First-principles data

1. K2NiF4-type Ba2SnO4, H interstitial: DD-RSH-CAM (+1/-1) thermodynamic transition level above the valence band edge 4.48 eV, (+1/-1) thermodynamic transition level below the conduction band edge 1.25 eV
2. BiCdS2Br (C2/m, No. 12), F atom occupying a S lattice site, Wyckoff 4i, x = 0.36, y = 0, z = 0.95, growth conditions giving the defect its lowest formation energy: r2SCAN with HSE06 band edges formation energy (charge +1, Fermi level at VBM) -1.00 eV, formation energy (charge 0, Fermi level at VBM) 1.20 eV, formation energy (charge -1, Fermi level at VBM) 3.41 eV
3. Bi2NiMnO6 (P21/c), (010) surface, ending in O over O: r2SCAN+U m_loc of the uppermost Ni sites 1.57 μB, m_loc of the uppermost Mn sites 2.57 μB
4. Pd5GaP (P4/mmm, No. 123), (100)-oriented surface, terminated by half a layer of Pd2Ga, with Pd3P beneath: DFT-r2SCAN Pd surface-atom displacement along the outward normal, referenced to the slab center -0.13 Å, Ga surface-atom displacement along the outward normal, referenced to the slab center -0.26 Å